DFT results

According to rev-vdW-DF2//r2SCAN+rVV10, the reaction Hf(C2H5)* + F* + Zn(C2H5)2(g) → Hf(C2H5)2* + ZnF(C2H5)(g) at a top Hf atom (originally bonded to 6 F; already out on the surface, 6.3 Å from its lattice site) on HfO2(-111) (monoclinic, fluorinated surface, 18.3 F/nm²) (in a rebuilt form of the surface, 1.31 nm² cell) (remark: not checked against measurements; the surface has many rebuilt forms, and lower ones may exist; the surface is metastable, as it has a lower form) has a ΔE_uptake of the ligand of 1.19 eV.
At the RPBE//r2SCAN+rVV10 level, the reaction AlBr2* + F* + SiBr4(g) → AlBr3* + SiFBr3(g) at a top Al atom (originally bonded to 5 F) on α-AlF3, (11-20) surface (1.39 nm² cell) (remark: not checked against measurements; a state may be metastable) shows a ΔE_uptake of the ligand of 0.31 eV.
At the rev-vdW-DF2//r2SCAN+rVV10 level, the reaction Hf(dmae)* + F* + Hdmae(g) → Hf(dmae)2* + HF(g) (dmae = 2-dimethylaminoethoxide) at a top Hf atom (originally bonded to 6 F) on HfF4(100) slab (1.52 nm² cell) (remark: not checked against measurements; a state may be metastable) shows a ΔE_uptake of the ligand of 0.19 eV.
According to r2SCAN+rVV10, the reaction Ga(acnac)* + F* + Hacnac(g) → Ga(acnac)2* + HF(g) (acnac = 4-iminopent-2-en-2-olate) at a top Ga atom (originally bonded to 5 F) on GaF3(01-12) at its fivefold site (2.01 nm² cell) (remark: not checked against measurements; a state may be metastable) has a ΔE_uptake of the ligand of 0.33 eV.